Crystal; Space group; Case; Theory; Formation energy [eV per atom]
Ca2Pt3Ga; R-3m, #166; -; rev-vdW-DF2; -0.99
Li3Cr2MoO6; C2/m; -; r2SCAN; -2.25
TlGaSnSe4; P2, #3; -; r2SCAN; -0.53
NaSc(CO3)2; P-4m2, #115; -; r2SCAN; -2.18
MgBe2Se3; Cc, #9; -; r2SCAN; -1.06
KNi4Be2As2; I4/mmm, #139; -; r2SCAN; -0.39
BaSrOI2; Ima2, #46; -; r2SCAN+rVV10; -2.46
Gd2OS2; P21/c, #14; -; PBE; -2.61
Cd2Ir2O7; Fd-3m; -; r2SCAN; -1.04
HgB2O3F2; Cm, #8; -; r2SCAN+rVV10; -2.25
BaPt2Ga2; I4/mmm; no spin; r2SCAN; -0.83
monoclinic germanium monoarsenide; -; -; rev-vdW-DF2; -0.04
TiTa2S6; P-31m, #162; -; r2SCAN+rVV10; -1.31
NaSi2N3; Cmc21, #36; -; r2SCAN; -1.22
cubic zirconium monophosphide; -; -; r2SCAN; -1.51
TlBi2O4I; P4/mmm, #123; -; vdW-DF-cx; -1.03
Sr2CdWO6; R-3, #148; -; r2SCAN+rVV10; -2.68
Sr2CoO2(CO3); Ima2, #46; -; r2SCAN; -2.25
Zn(OH)2·2H2O; C2; -; r2SCAN+rVV10; -1.15
Cs5CuN2; Cmcm, #63; -; r2SCAN+rVV10; 0.18
PtGeSe; Pca21; -; r2SCAN+rVV10; -0.62
vanadium ferrite; R3m, #160; -; r2SCAN+U; -1.90
BaHg2Pb2; I4/mmm, #139; -; r2SCAN; -0.39
half-Heusler LiGaSi; -; -; r2SCAN; -0.24